Simulation summary

- CaCd2S3 (Cmmm): PET-OMat-S (machine-learned potential) lowest optical phonon frequency at Γ (imaginary shown as negative) -112.4 cm⁻¹